First-principles data

rev-vdW-DF2 run on ScGeSbSe4 (R3m), +0.8% biaxial strain in the (0001) plane finished: mean atomic volume = 25.1 Å3/atom